Simulation summary

| Compound | Space group | Case | Method | Work function Φ [eV] |
|---|---|---|---|---|
| hexagonal AgLa2Si3 | P-6m2 | (11-20) surface plane, 4.2-Å-thick slab | DFT (r2SCAN) | 3.3 |